Computed values

PBEsol predicts that V2TaSiC4 [P3m1, no. 156] (remark: without LO-TO splitting) has a highest zone-center phonon frequency of 737 cm⁻¹. r2SCAN predicts that Mo2CaO4 [I41/amd, no. 141] (remark: without LO-TO splitting) has a highest zone-center phonon frequency of 598 cm⁻¹. r2SCAN gives PtHfSi [F-43m, no. 216] (at 7.5 GPa) (remark: without LO-TO splitting) a highest zone-center phonon frequency of 282 cm⁻¹. PBEsol predicts that ZnHgCd2S4 [P-4m2, no. 115] (remark: without LO-TO splitting) has a highest zone-center phonon frequency of 297 cm⁻¹. PBEsol predicts that Sn2Mo [I4/mcm, no. 140] (remark: without LO-TO splitting) has a highest zone-center phonon frequency of 225 cm⁻¹. r2SCAN predicts that CuAgZnSiSTe3 [P1] (+1.6% biaxial strain in the (001) plane, other dimensions held) (remark: without LO-TO splitting) has a highest zone-center phonon frequency of 411 cm⁻¹. PET-MAD-S 1.6 (machine-learned potential) gives Ag5H4F [R-3m, no. 166] (remark: without LO-TO splitting) a highest zone-center phonon frequency of 727 cm⁻¹. PBEsol gives Sn5Si7 [Cm, no. 8] (at 1.5 GPa) (remark: without LO-TO splitting) a highest zone-center phonon frequency of 481 cm⁻¹. PBEsol predicts that Zn3AuPd2 [P4/mmm, no. 123] (under biaxial strain of +1.5% in the (001) plane, other dimensions fixed) (remark: without LO-TO splitting) has a highest zone-center phonon frequency of 192 cm⁻¹. PET-OMat-S+D3(BJ) (machine-learned potential) predicts that HgLiCl3 [C2/m, no. 12] (remark: without LO-TO splitting) has a highest zone-center phonon frequency of 311 cm⁻¹. HSE06 gives Sr2ZnO3 [Immm] (remark: without LO-TO splitting) a highest zone-center phonon frequency of 539 cm⁻¹. LDA+U gives Cu2SrO2 [I41/amd, no. 141] (remark: without LO-TO splitting) a highest zone-center phonon frequency of 625 cm⁻¹. r2SCAN predicts that Na2GeBr2Cl2 [Cmmm, no. 65] (uniaxial [010] strain of +2%) (remark: without LO-TO splitting) has a highest zone-center phonon frequency of 210 cm⁻¹. rVV10 gives TiHf2Te6 [P-3m1, no. 164] (remark: without LO-TO splitting) a highest zone-center phonon frequency of 233 cm⁻¹. PET-MAD-S 1.6+D3(BJ) (machine-learned potential) gives InGaSTe [P-3m1] (-0.5% biaxial strain in the (0001) plane) (remark: without LO-TO splitting) a highest zone-center phonon frequency of 294 cm⁻¹. MACE-MPA-0 (machine-learned potential) predicts that CsGeSb [P3m1, no. 156] (remark: without LO-TO splitting) has a highest zone-center phonon frequency of 186 cm⁻¹.